DFT results

Q: What does ωB97M-V/SMD//B3LYP-D4 with 12 explicit outer waters plus a DLPNO-CCSD(T) correction found without them give for the aqueous equilibrium [MoO3(C2H3O2)(OH)]²⁻ + C2H4O2 ⇌ [MoO3(C2H3O2)2(H2O)]²⁻ (ligand, in any protonation state: acetate) (remark: not checked against measurements, and ωB97M-V/SMD's mean absolute error on binding constants is 1.8 log units; a species often fell apart among outer waters)?
A: The log K at 25 °C is 4.4.

Q: What does r2SCAN+rVV10 give for Mg-substituted wurtzite GaN, 6.25% on cation sites, with 2.08% of N sites vacant to compensate (σ = 0, single SQS configuration, Ga45Mg3N47) (remark: not checked against measurements)?
A: The lattice parameter a is 3.196 angstrom and the cell length c is 5.187 angstrom.

Task: estimate the r2SCAN-D4//ωB97X-D3(BJ) result for the gas-phase dissociative electron attachment e⁻ + Mg(NH2)(NEtMe) → Mg(NH2)⁻ + NEtMe (remark: not checked against measurements).
Answer: thermochemical threshold at 0 K 1.77 eV

Q: What does ωB97M-V//r2SCAN+rVV10 give for the reaction O-H* + O-Hf(NEtMe)3* → (O)2Hf(NEtMe)2* + HNEtMe (later ligand exchange; following O-H* + Hf(NEtMe)4 → O-Hf(NEtMe)3* + HNEtMe; the grafted Hf is bonded to one O of the surface) on amorphous SiO2 surface with an OH density of 4.1 nm⁻² (periodic surface cell, 1.45 nm²) (remark: r2SCAN+rVV10 missed its lab check on barriers; may be largely strain; one patch of a glass that a learned potential made)?
A: The activation barrier is 0.26 eV, the backward barrier from the adsorbed products is 1.02 eV and the overall reaction barrier, maximum energy rise from any state to a subsequent state, including product desorption is 0.69 eV.

Task: estimate the rev-vdW-DF2//r2SCAN+rVV10 result for the etch reaction ZnO(s) + 2 Hacac(g) → Zn(acac)2(g) + H2O(g) of bulk ZnO crystal (space group P63mc) (remark: only r2SCAN+rVV10 has a lab check's verdict).
Answer: overall reaction energy, normalized per atom removed 0.29 eV

Task: estimate the PBEsol on r2SCAN+rVV10 geometries result for PbSnO3 perovskite (sp. gr. R3c, zero applied stress, pseudo-cubic basis with c ≥ b ≥ a) (remark: this method missed its lab check).
Answer: electronic contribution to the permittivity along a 6.15, electronic dielectric constant ε∞ along b 6.15 and clamped-ion dielectric constant in the c direction 6.15

Q: What does rev-vdW-DF2 give for CHNH2 adsorbed on Si-terminated hexagonal MoSi2(10-11) (remark: this method missed its lab check)?
A: The formation energy E_f with respect to gaseous CH4, NH3 and H2 is 0.84 eV.

Q: What does r2SCAN+rVV10 give for a surface O atom (bonded to Hf, and to Hf of the adsorbate; 0.3 Å above the adsorbate-free surface's top heavy atom) beside the adsorbed product of the step O-H* + O-Hf(C5H5)(NMe2)2* → (O)2Hf(C5H5)(NMe2)* + HNMe2 (earlier: HfCp(NMe2)3 binds at O-H and loses NMe2 as HNMe2) on hydroxylated monoclinic HfO2(-111) surface (2.3 terminal OH/nm², 2.3 bridging OH/nm²) (adsorbate coverage of 0.76 per nm²) (remark: the product may have lower forms)?
A: The length of the O–Hf bond is 2.01 angstrom and the O–Hf(ads) bond length is 1.93 angstrom.

Task: estimate the DFT-PBEsol result for the Σ9 (114)[1-10] symmetric tilt grain boundary in rock-salt ZrN (remark: not checked against measurements).
Answer: work of separation (W_sep) 1.98 J m-2

Q: What does transition-state theory on rev-vdW-DF2//r2SCAN+rVV10 give for Hf(NO3)4 adsorbed on amorphous MoO3 with 4.1 OH per nm² (a model of molybdenum's native oxide) (1.46 nm² cell) (remark: not checked against measurements; one patch of a glass that a learned potential made)?
A: The activation energy of non-dissociative desorption at 250 °C (Arrhenius) is 0.86 eV, the log10(k_des/s⁻¹) for molecular desorption at 150 °C is 9.4, the log10(k_des/s⁻¹) for molecular desorption at 250 °C is 11.4 and the log10(k_des/s⁻¹) for molecular desorption at 350 °C is 12.7.

Q: What does ωB97X-D3(BJ) give for gaseous VO(NH2) (name: amidooxovanadium)?
A: The V partial atomic charge (Hirshfeld) is 0.64 e, the O partial atomic charge (Hirshfeld) is -0.42 e, the Hirshfeld fragment charge of the amide (NH2) ligand is -0.21 e, the integrated spin density on the V atom (Hirshfeld partitioning) is 2.11, the integrated spin density on the O atom (Hirshfeld partitioning) is -0.12 and the sum of Hirshfeld atomic spin populations over the amido ligand is 0.01.

Task: estimate the RPBE//rev-vdW-DF2 result for BHF2 adsorbed on W(110) (remark: the same calculation in rev-vdW-DF2 missed its lab check).
Answer: ΔE_ads (negative for stable adsorption) -0.60 eV and formation energy E_f with respect to gaseous HF, BH3 and H2 -3.32 eV

Q: What does DFT-r2SCAN give for an O atom (bonded to 2 In and 2 Ga at 1.99 to 2.31 Å) in amorphous In-Ga-Zn-O (In:Ga:Zn = 2:2:1) (quenched sample no. 5, free of defects) (remark: such values missed their lab check; a learned potential made the glass)?
A: The ¹⁷O quadrupole coupling C_Q (eQV_zz/h) is 1.94 MHz and the asymmetry ηQ of the quadrupole coupling tensor is 0.39.

Task: estimate the optB88-vdW//rev-vdW-DF2 result for the reaction Hacac* → acac* + H* on Co/Si-terminated CoSi(100) (Hacac: acetylacetone (enol), acac: acetylacetonate) (remark: the same calculation in rev-vdW-DF2 missed its lab check).
Answer: ETS − EIS, with the adsorbed reactant as initial state 0.66 eV and Ea,app (from the gas-phase reactant) -1.00 eV

Q: What does ωB97M-V//ωB97X-D3(BJ) give for gas-phase cleavage of InCl(AsH3)⁺ into InCl and AsH3 with charge retention on AsH3 (remark: not checked against measurements)?
A: The 0 K dissociation energy is 1.49 eV.

Q: What does r2SCAN+rVV10 give for the reaction Al-N + HBr → Al-Br + H-N of one molecule with one Al-N bond in amorphous AlN (at one 1.87 Å bond picked as typical, with the attacked Al bonded to 4 N, and the leaving N to 3 Al at angles of 110° and 114° to the bond, in the product) (remark: a learned potential made the glass; other bonds change too; the molecule falls apart with no barrier; the attacked bond doesn't fully break)?
A: The r(Al_attacked–N_leaving) is 1.96 angstrom, the Al(attacked)–Br(molecule) distance is 2.61 angstrom, the Br(molecule)–H(transferred) distance is 2.46 angstrom and the distance between the leaving-group nitrogen and the transferring hydrogen is 1.03 angstrom.

Task: estimate the DD-RSH-CAM result for Na replacing Al in ordered Sc0.125Al0.875N (space group Cm) (chemically ordered alloy, 2a site, 4 N neighbors, mean bond length 1.91 Å) (remark: a lower state may be missing; a charge may not be stable).
Answer: trap level Et − Ev (2-/-) 2.39 eV and trap depth Ec − Et (2-/-) 3.62 eV

Task: estimate the RPBE ΔSCF on r2SCAN+rVV10 geometries result for an O atom (bonded to C) of intact adsorbed CO on H/Ru(0001) (1 ML, fcc hollow) (adsorbate coverage of 0.99 per nm²) (remark: not checked against measurements).
Answer: O 1s core-electron binding energy shift (ΔCEBE) relative to O bound to C in an isolated CO molecule once the adsorbate-free substrate's work function is added -5.39 eV

Q: What does optB88-vdW//rev-vdW-DF2 give for loss of one Br atom from adsorbed AlH(CH3)2Br to the surface, forming AlH(CH3)2* and Br*, on Al-terminated Al3Ti(110) (remark: this method puts whole depositions too far uphill)?
A: The reaction energy relative to isolated adsorbed species, without coadsorbate interactions is 0.05 eV.

Q: What does harmonic transition-state theory on RPBE//rev-vdW-DF2 give for the reaction MoO2Br2* + H* → MoO2Br* + HBr* on Mo(111) (remark: probably too high; no saddle, and the path may rise further)?
A: The log₁₀(k1/s⁻¹), forward step, per site with θ = 1 for each adsorbed reactant, T = 200 °C is -8.1, the log₁₀(k1/s⁻¹), forward step, per site with θ = 1 for each adsorbed reactant, T = 300 °C is -4.0, the log₁₀(k1/s⁻¹), forward step, per site with θ = 1 for each adsorbed reactant, T = 400 °C is -1.2 and the log₁₀(k_−1/s⁻¹), reverse step, per site with θ = 1 for each reacting adsorbate, T = 300 °C is 9.9.

Task: estimate the r2SCAN + Boltzmann transport with electron-phonon scattering result for NiLa (space group Cmcm) (lattice constants a < c < b) (remark: this method missed its lab check).
Answer: electron-phonon resistivity at 295 K along [100] 38.4 μΩ·cm, ρph along the b axis at 295 K 82.6 μΩ·cm, phonon-limited electrical resistivity along c at 295 K 31.6 μΩ·cm, electron-phonon resistivity ρe-ph at 295 K (inverse of the orientationally averaged conductivity) 43.0 μΩ·cm and EMFP at 295 K (ρλ product / phonon-limited resistivity) 2.69 nm

Task: estimate the r2SCAN with semicore states result for an O atom (bonded to 2 In and 1 Zn at 1.93 to 2.06 Å) in amorphous InGaZnO4 cooled from the melt at 3 K/ps (quenched sample no. 1, free of defects) (remark: such values missed their lab check; a learned potential made the glass).
Answer: ¹⁷O quadrupole coupling C_Q (eQV_zz/h) 5.02 MHz

Q: What does r2SCAN+rVV10 give for the etch step (*Si)(*SiH)2Si(OH) + H2O(g) → (*SiH)2Si(OH)2 + *SiH (H2O breaking the Si-Si back bond) on H/Si(110) at a coverage of one H on every top-layer Si atom (supercell cross-section 1.25 nm²)?
A: The Si-O distance at the transition state (a bond that the reaction forms) is 1.83 Å, the Si-H distance at the transition state (a bond that the reaction forms) is 2.27 Å, the oxygen–hydrogen separation in the transition state for the bond that breaks is 1.00 angstrom and the TS bond distance of the Si–Si bond cleaved in the reaction is 3.21 angstrom.

Q: What does optB88-vdW//rev-vdW-DF2 give for Si3H8(a) + I(a) → SiH3SiH2SiH2(a) + HI(a) on NbSi2(10-12) (Si-terminated) (remark: not checked against measurements)?
A: The reaction energy relative to isolated adsorbed species, without coadsorbate interactions is 0.83 eV.